| compound | case | method | remark | E_a of defect diffusion in charge state +1, 100–400 °C [eV] |
|---|---|---|---|---|
| H interstitial in amorphous In-Zn-O (In:Zn = 1:5) | averaged over samples | HSE06 (relaxed in HSE06) + transition-state theory with r2SCAN prefactors | a learned potential made the glass; the activation energy is too high, to judge by measurements | 1.13 |